Calculated properties

compound	space group	functional	result
VMo	Pm-3m, cubic	LDA	average DOS within approximately ±0.4 eV of the Fermi level 0.771 states/eV per atom; G$_{Hill}$ 82.69 GPa; modulus of elasticity (Hill average) 224.1 GPa; highest Γ-point phonon frequency of the simulation cell 306.1 cm^-1; mixing energy relative to Mo and V in the Im-3m structure -131.0 meV per atom; Poisson's ratio (Hill) 0.355
Zn2SnPbSb4	I-4	PBEsol	average DOS within approximately ±0.4 eV of the Fermi level 0.143 states/eV per atom; highest Γ-point phonon frequency of the simulation cell 201.2 cm^-1; mixing energy relative to ZnSnSb$_2$ and ZnPbSb$_2$ in the I-42d structure 0.711 meV per atom
CeNiGe$_3$	Fmm2, orthorhombic	r2SCAN	average DOS within approximately ±0.4 eV of the Fermi level 0.764 states/eV per atom; electron spin polarization in an energy window around E$_F$ 66.28 %; maximum local spin moment 0.951 Bohr magnetons
β-PdCu	-	PBEsol	average DOS within approximately ±0.4 eV of the Fermi level 1.167 states/eV per atom